* Si_2O≡Si dangling bond near the Si(001)/HfSiO$_{4}$ interface, 0.6 Å into the Si from interface 2, the lower (001) face of Si against HfSiO4, total charge 0, reaction: Si-H + HF → Si-F + H2: DFT-HSE06 (remark: one path at one site in one model; an end point may not be fully relaxed; the path dips below its start; not checked against measurements) E$_{rel}$ of the initial state (ref. charge-neutral passivated site alone and free HF) -0.09 eV